{"compound": "α-Ge", "system": "complex formed by a lattice vacancy and H in an interstitial position, at the measured lattice, charge -3, C3v symmetry", "method": "r2SCAN", "remark": "the cell may be too small", "bond length r(H–Ge) at the defect centre (64-site cell, one-point Brillouin-zone sampling) [Å]": 1.548, "net μ_spin [μB]": 0}